First-principles data

compound  system  method  remark  result
Pt(111) with 3.7×10¹⁴ O/cm² on its terrace  etch step *PtO + *O → PtO2(g) (the Pt is an adatom, and takes O from the terrace), periodic surface cell, 1.07 nm² in area  transition-state theory on r²SCAN+rVV10  not checked against measurements; its electronic state is in doubt; the path was followed in a higher electronic state; the products lie above the transition state  log10 of the first-order rate constant k (s⁻¹) for crossing the barrier at 25 °C -0.2; log10 of the first-order rate constant k (s⁻¹) for crossing the barrier at 250 °C 5.6; log10 of the first-order rate constant k (s⁻¹) for crossing the barrier at 600 °C 8.6
otherwise H-passivated 4H-SiC(000-1) surface with bilayer-high steps  reaction Br* + H* → HBr(g) (recombinative desorption) at an atom of a step's edge and a top atom bonded to it (Si-Br and C-H), slab model with a 2.62 nm² lateral cell  transition-state theory on HSE06-D3(BJ)//r²SCAN+rVV10  r2SCAN+rVV10 missed its lab check on barriers; the products lie above the transition state; the saddle may be that of another motion  base-10 logarithm of the barrier-crossing rate constant in s⁻¹ at 1100 °C 1.7; base-10 logarithm of the barrier-crossing rate constant in s⁻¹ at 1350 °C 3.8; base-10 logarithm of the barrier-crossing rate constant in s⁻¹ at 1600 °C 5.3